r2SCAN meta-GGA predicts that cubic MgWFe4 (No. 216) has a local magnetic moment on Mg of -0.10 Bohr magnetons, a local magnetic moment on W of -1.01 Bohr magnetons and a local magnetic moment on Fe of 2.39 Bohr magnetons.